| formula | case | theory | remark | result |
|---|---|---|---|---|
| amorphous 3:1:1 indium-gallium-zinc oxide | O atom (bonded to 1 In, 1 Ga and 1 Zn; 1.75 Å from the defect) at interstitial H (charge -1; as a hydroxyl; nearest metals Zn at 2.5 Å, Ga at 2.7 Å, In at 2.7 Å, Zn at 2.7 Å and In at 2.9 Å) | DFT-r2SCAN | such values missed their lab check; a learned potential made the glass; it may ionize in a larger cell; metals trap two of the electrons, and in HSE06 such forms are almost never as stable as charge +1 | NQCC C_Q for ¹⁷O 3.73 MHz; asymmetry parameter η of the electric field gradient tensor 0.63 |
| amorphous 1:4:1 indium-gallium-zinc oxide | O atom (bonded to 1 In and 2 Ga at 1.86 to 2.13 Å), defect-free, quenched sample 8 | LAK on r2SCAN geometries | such values missed their lab check; a learned potential made the glass | NQCC C_Q for ¹⁷O 5.47 MHz |
| indium gallium oxide (amorphous, 3 In per 1 Ga) | O atom (bonded to 4 In; to 3 In and 1 Ga without the defect; 3.28 Å from the defect) at interstitial H (charge -1; as H on metal; nearest metals In at 1.7 Å, In at 2.1 Å, In at 2.9 Å, Ga at 3.0 Å and In at 3.6 Å) | DFT-r2SCAN | such values missed their lab check; a learned potential made the glass; usually not the lowest form at this charge; includes a lasting rearrangement of the glass | NQCC C_Q for ¹⁷O -2.48 MHz; asymmetry parameter η of the electric field gradient tensor 0.51 |
| amorphous In-Zn oxide (In:Zn = 1:2) | O atom (bonded to 2 In and 1 Zn at 1.96 to 2.14 Å), defect-free, quenched sample 4 | r2SCAN with semicore states | such values missed their lab check; a learned potential made the glass | NQCC C_Q for ¹⁷O 5.27 MHz |